{"formula": "Si: the Si(001) surface with 2 B and 4 H added, structure a734d2", "xc": "r2SCAN", "total energy change from the initial state [eV]": -1.13}